Calculated properties

With r2SCAN+rVV10, we obtain for Co(0001) with adsorbed B2H6 and no other surface species or termination layer (coverage 1.19 per nm², reacted: split into B2H5 (on Co) and H (on Co), 2 B-H bonds opened) a shortest B_ads–Co_surf bond distance of 2.10 Å and a shortest H_ads–Co_surf bond distance of 1.70 Å.